Simulation summary

| Formula | Symmetry | Theory | Undoped Seebeck coefficient with scattering by density of states (600 K) [μV/K] | Undoped Seebeck coefficient with scattering by density of states (900 K) [μV/K] |
|---|---|---|---|---|
| alpha-SnS | Pnma | HSE06 with spin–orbit coupling | -838 | -546 |